{"compound": "Pt2YbB", "space_group": "P6222", "system": "neutral boron vacancy, 36-atom cell", "method": "r2SCAN meta-GGA", "remark": "doubtful: the average over energy may be far from the value at the Fermi level itself, and can even change the other way", "electronic DOS in a window of about ±0.4 eV centered on the Fermi energy [states/eV per atom]": 3.927}
{"compound": "CuMgO2", "space_group": "P4/mmm", "method": "DFT (PBEsol)", "electronic DOS in a window of about ±0.4 eV centered on the Fermi energy [states/eV per atom]": 0.343, "energy relative to the composition-weighted average of MgO and CuO in their Fm-3m forms [meV per atom]": -31.37}
{"compound": "AuLaSi", "space_group": "P63/mmc", "method": "optPBE-vdW", "electronic DOS in a window of about ±0.4 eV centered on the Fermi energy [states/eV per atom]": 0.568}
{"compound": "ZrHfGe2As2", "space_group": "P4mm", "system": "substitutional phosphorus on the arsenic site (5-fold site), 1 in 8", "method": "HSE06 hybrid DFT", "electronic DOS in a window of about ±0.4 eV centered on the Fermi energy [states/eV per atom]": 0.256}
{"compound": "MoRh4", "space_group": "I4/mmm", "method": "r2SCAN+rVV10", "electronic DOS in a window of about ±0.4 eV centered on the Fermi energy [states/eV per atom]": 1.063}
{"compound": "La2Pt8NiPd", "space_group": "P-6m2", "method": "DFT (PBEsol)", "electronic DOS in a window of about ±0.4 eV centered on the Fermi energy [states/eV per atom]": 0.730, "Voigt–Reuss–Hill shear modulus [GPa]": 80.71, "Young's modulus (Voigt–Reuss–Hill average) [GPa]": 212.9, "largest normal-mode wavenumber at the simulation cell's Brillouin-zone center [cm-1]": 273.7, "energy relative to the composition-weighted average of LaPt4Ni and LaPt4Pd in their P6/mmm forms [meV per atom]": 15.63, "polycrystalline Poisson's ratio ν (Hill average)": 0.319}
{"compound": "Ti4ZrSe10", "space_group": "P-3m1", "system": "neutral selenium vacancy (site 2 of 5), 45-atom cell", "method": "r2SCAN+D3(BJ)", "electronic DOS in a window of about ±0.4 eV centered on the Fermi energy [states/eV per atom]": 0.395}
{"compound": "Sn2Pd4ScMg", "space_group": "R-3m", "system": "neutral tin vacancy, 32-atom cell", "method": "r2SCAN+SOC", "electronic DOS in a window of about ±0.4 eV centered on the Fermi energy [states/eV per atom]": 0.410}
{"compound": "AuYSi", "space_group": "P63mc", "system": "substitutional zirconium on the yttrium site, 1 in 8", "method": "DFT (PBEsol)", "electronic DOS in a window of about ±0.4 eV centered on the Fermi energy [states/eV per atom]": 0.467}
{"compound": "NiB", "space_group": "Cmcm", "system": "substitutional bromine on the boron site, 1 in 12", "method": "r2SCAN meta-GGA", "electronic DOS in a window of about ±0.4 eV centered on the Fermi energy [states/eV per atom]": 0.387}
{"compound": "Zn4CuPd3Sr2", "space_group": "P-4m2", "method": "vdW-DF-cx", "electronic DOS in a window of about ±0.4 eV centered on the Fermi energy [states/eV per atom]": 0.365}
{"compound": "MoTa2N3", "space_group": "Pmc21", "system": "neutral nitrogen vacancy (next to 4 Mo and 1 Ta), 24-atom cell", "method": "r2SCAN+SOC", "electronic DOS in a window of about ±0.4 eV centered on the Fermi energy [states/eV per atom]": 0.301}